Computed values

formula & symmetry & system & method & result \\
\hline
AuTlSe2 & I-4m2 & - & r²SCAN & density of states within about 0.2 eV of the Fermi level 0.732 states/eV per atom; mean Fermi velocity 3.959 10⁵ m/s \\
Au2HgSnTe4 & I-42m & at 1 GPa & LDA & density of states within about 0.2 eV of the Fermi level 0.158 states/eV per atom \\